Simulation summary

orthorhombic PtCu2Al3 (Fmm2, #42)
functional: PET-OMat-S (machine-learned potential)
lowest optical phonon at the zone centre (negative if imaginary): 53.04 cm⁻¹

monoclinic HfMoO5 (Pm, #6), (001) biaxial strain, ε = +1.5%
functional: GGA-PBEsol
lattice constant a: 3.970 Å
lattice constant b: 3.819 Å
lattice constant c: 6.433 Å
density: 6.115 g/cm³
mean distance to the nearest neighbour: 1.882 Å
shortest distance from O to its first shell of neighbours: 1.769 Å

WReS4 (P-6m2), at 1.5 GPa
functional: rev-vdW-DF2
net magnetic moment: 0.00 μB/atom

LiH (Fm-3m)
functional: GGA-PBEsol
density: 0.838 g/cm³
mean distance to the nearest neighbour: 1.990 Å
lattice constant a: 3.979 Å
mean distance from the Li site to its 6 nearest neighbours: 1.990 Å
experimental value: density = 0.78 g/cm³ (288 to 293 K), a = 4.085 Å (rock salt, X-ray diffraction)

SnGe2Si3N8 (Pm), +1.2% biaxial strain in the (010) plane
functional: HSE06@PBE
calculated band gap: 3.51 eV

rhombohedral KYS2 (R-3m, #166), (0001) plane strained biaxially by +3%, remaining dimensions unchanged
functional: HSE06@PBE
calculated smallest direct gap: 4.198 eV

monoclinic ordered Hf0.5Ti0.5VSi2 (Pm, #6)
functional: r²SCAN
remark: doubtful: it includes the strain energy of another functional's geometry
formation energy: -0.59 eV/atom

tetragonal Lu2Pd2Cd (P4/mbm, #127)
functional: r²SCAN
density: 10.72 g/cm³
mean distance to the nearest neighbour: 2.842 Å
lattice constant a: 7.616 Å
lattice constant c: 3.605 Å
mean distance from the Cd site to its 14 nearest neighbours: 3.284 Å

CuPbO2, two-dimensional structure
functional: LDA
lowest optical phonon at the zone centre (negative if imaginary): 140.4 cm⁻¹

trigonal ordered Sn0.5Ge0.5Pb2 (P3m1, #156)
functional: r²SCAN
bulk modulus: 34 GPa

SbB3N4 (Imm2)
functional: r²SCAN+D3(BJ)
density: 3.318 g/cm³
mean distance to the nearest neighbour: 1.475 Å
lattice constant a: 2.623 Å
lattice constant b: 13.10 Å
lattice constant c: 6.125 Å
mean distance from the Sb site to its 3 nearest neighbours: 2.222 Å

tetragonal NaAlSi (P4/nmm, #129), (001) plane strained biaxially by +2.25%, remaining dimensions unchanged
functional: PET-OMat-S (machine-learned potential)
energy relative to the unstrained cell: 6.608 meV/atom
mean in-plane stress, positive in tension: 2.158 GPa